Computed values

DD-RSH-CAM predicts that a Cr substitutional on Ga in alpha-Ga$_{2}$O$_{3}$ [R$\bar{3}$c] (remark: this method missed its lab check on levels) has a photoluminescence linewidth at 300 K for recombination of a conduction-band electron with the defect in charge state +1 of 0.78 eV.

HSE06 hybrid DFT gives a W substitutional on Dy in cubic Dy$_{2}$O$_{3}$ (Wyckoff 8a site, 6-fold coordinated by O, mean neighbour distance 2.28 Å) a photoluminescence linewidth at 300 K for recombination of a conduction-band electron with the defect in charge state +3 of 0.73 eV.